First-principles data

With HSE06 on r²SCAN+rVV10 geometries, we obtain for P42/nmc tetragonal ZrO$_2$, In on 6.25% of cation sites, compensating O vacancies on 1.56% of O sites (clamped to the polar phase's (001) plane at 0% biaxial strain, in its own lowest orientation, one quasi-random Zr30In2O63 cell) (remark: not checked against measurements) a theoretical band gap (counting any defect levels) of 5.15 eV.

With r²SCAN+rVV10, we obtain for ZrO$_2$ with the monoclinic P21/c crystal structure (clamped to the polar phase's (011) plane at +2% biaxial strain, in its own lowest orientation) (remark: not checked against measurements) a theoretical band gap of 4.43 eV.

With HSE06 on r²SCAN+rVV10 geometries, we obtain for planar-constrained hexagonal h-Al$_{0.75}$Sc$_{0.25}$N with 4.17% of the cations replaced by B (stress-free, one quasi-random Al34Sc12B2N48 cell) (remark: this method missed its lab check) a theoretical band gap (counting any defect levels) of 2.83 eV.

Calculations on the (31$\bar{4}$0) 180° domain wall in wurtzite BeO (an IDB* with a kink every 3½ cells, whose step moves those kinks, at +2% biaxial strain across the polar axis) with HSE06 on r²SCAN+rVV10 geometries (remark: not checked against measurements; small changes of the gap are unreliable) yield a theoretical band gap (of a single domain, on the supercell's k-mesh) of 9.21 eV, a theoretical band gap (with the walls, on the supercell's k-mesh) of 9.12 eV, a valence band edge relative to a single domain's of 0.06 eV and a conduction band edge relative to a single domain's of -0.03 eV.

Calculations on antipolar orthorhombic (Pbca) HfO2 with Se on 6.25% of the anion sites (stress-free, Hf32O60Se4 cell) with HSE06 on r²SCAN+rVV10 geometries (remark: not checked against measurements) yield a theoretical band gap (counting any defect levels) of 3.47 eV.

Calculations on La-substituted polar orthorhombic Hf$_{0.5}$Zr$_{0.5}$O$_2$ with La on 6.25% of cation sites and 1.56% of the O sites vacant to compensate it ((001) film at -2% biaxial strain, one quasi-random Hf15Zr15La2O63 cell) with DFT (LDA) (remark: not checked against measurements) yield a theoretical band gap (counting any defect levels) of 3.52 eV.

With HSE06 on r²SCAN+rVV10 geometries, we obtain for HfO$_2$ with the monoclinic P21/c crystal structure (clamped to the polar phase's (111) plane at -1% biaxial strain, in its own lowest orientation) (remark: not checked against measurements; the monoclinic phase is strongly distorted) a theoretical band gap of 6.31 eV.

Calculations on P42/nmc tetragonal Hf$_{0.5}$Zr$_{0.5}$O$_2$, Y on 12.5% of cation sites, compensating O vacancies on 3.12% of O sites (clamped to the polar phase's (001) plane at 0% biaxial strain, in its own lowest orientation, one quasi-random Hf14Zr14Y4O62 cell) with HSE06 on r²SCAN+rVV10 geometries (remark: not checked against measurements; the tetragonal cell is distorted, and is tetragonal only on average) yield a theoretical band gap (counting any defect levels) of 5.55 eV.